- amorphous-phase InGaZnO4, Zn atom (bonded to 4 O; 3.94 Å from the defect) at an O vacancy (charge 0; the missing O was bonded to 2 In, 1 Ga and 1 Zn; nearest metals In at 2.1 Å, Zn at 2.2 Å, In at 2.3 Å, Ga at 2.4 Å and Zn at 3.3 Å): LAK on r2SCAN geometries (remark: such values missed their lab check; a learned potential made the glass) quadrupole coupling C_Q of ⁶⁷Zn 31.9 MHz